Formula & Symmetry & Theory & Calculated band gap [eV] \\
\hline
MgHg$_{3}$S$_{4}$ & I-42m, No. 121 & DD-RSH-CAM with spin-orbit coupling & 1.7 \\